Simulation summary

## hydroxylated α-cristobalite SiO2(101) with 4.9 single silanols per nm², reaction O-AlMe(OiPr)* + H2O → O-Al(OH)(OiPr)* + CH4 (co-reactant's ligand exchange; following O-H* + AlMe2(OiPr) → O-AlMe(OiPr)* + CH4; the grafted Al is bonded to one O and one OH of the surface), 1.63 nm² surface cell
transition-state theory on ωB97M-V//r²SCAN+rVV10 with a CCSD(T) cluster correction results
remark: r2SCAN+rVV10 missed its lab check on barriers; a lower path may exist
log10(rate/s⁻¹) per free site from the gas at 1 Torr, 100 °C: -5.1
log10(rate/s⁻¹) per free site from the gas at 1 Torr, 200 °C: -3.6
log10(rate/s⁻¹) per free site from the gas at 1 Torr, 300 °C: -2.6
log10(rate/s⁻¹) per free site from the gas at 1 Torr, 400 °C: -1.9
log10 k (s⁻¹) for barrier crossing from the adsorbed state, 100 °C: -3.9
log10 k (s⁻¹) for barrier crossing from the adsorbed state, 200 °C: -0.3

## otherwise H-saturated Si(001)(2×1) containing SB steps without rebonding, reaction SiH2Cl2(g) → SiHCl2* + H* (dissociative adsorption) at two neighbouring atoms of a step's edge (bare Si and bare Si), 4.73 nm² surface cell
transition-state theory on r²SCAN+rVV10 results
remark: this method missed its lab check on barriers; a spin crossing wasn't calculated
log10(rate/s⁻¹) per free site from the gas at 1 Torr, 400 °C: 1.4
log10(rate/s⁻¹) per free site from the gas at 1 Torr, 600 °C: 1.5
log10(rate/s⁻¹) per free site from the gas at 1 Torr, 800 °C: 1.6
log10(rate/s⁻¹) per free site from the gas at 1 Torr, 1000 °C: 1.7
log10 k (s⁻¹) for barrier crossing from the adsorbed state, 400 °C: 9.9
log10 k (s⁻¹) for barrier crossing from the adsorbed state, 600 °C: 10.4

## Si0.5Ge0.5(100), with OH on each dimer's Si and H on its Ge, on alternate sides of the row, etch step (*Ge)(*GeH)(*Si)Si(OH) + HF(g) → (*Ge)(*GeH)(*Si)SiF + H2O(g) (HF replacing OH), at the Si that starts bonded to O at 1.66, Si at 2.36, Ge at 2.40 and Ge at 2.47 Å, whose 1.66 Å bond breaks, 1.22 nm² cell
transition-state theory on HSE06-D3(BJ)//r²SCAN+rVV10 with a CCSD(T) cluster correction results
remark: r2SCAN+rVV10 missed its lab check on barriers; one random arrangement of the alloy
log10(r/s⁻¹) for barrier crossing per vacant site from the gas at 1 Torr and 25 °C: -9.9
log10(r/s⁻¹) for barrier crossing per vacant site from the gas at 1 Torr and 250 °C: -4.7
log10(r/s⁻¹) for barrier crossing per vacant site from the gas at 1 Torr and 600 °C: -1.9
log₁₀ of the surface reaction rate constant k (s⁻¹) from the adsorbed state at 25 °C: -9.1
log₁₀ of the surface reaction rate constant k (s⁻¹) from the adsorbed state at 250 °C: 0.1
log₁₀ of the surface reaction rate constant k (s⁻¹) from the adsorbed state at 600 °C: 4.9